Calculated properties

At the ωB97M-V//r²SCAN+rVV10 level, N2O adsorbed on bare GaAs(110) (coverage 0.74 per nm², reacted: split into N2 (unbound) and O (on Ga), 1 N-O bond opened) (remark: the same calculation in r2SCAN+rVV10 missed its lab check; other products may be lower) shows an energy of reactive adsorption from the gas phase, negative for exothermic adsorption of -2.61 eV. According to r²SCAN+rVV10, HCOOH on the fluorinated (111) surface of bixbyite In2O3 carrying 3.4 bridging F atoms per nm² (coverage 0.56 per nm², reacted: split into CHO2 (on In) and H (on O), 1 O-H bond opened) (remark: not checked against measurements; other products may be lower) has an energy of reactive adsorption from the gas phase, negative for exothermic adsorption of -1.96 eV.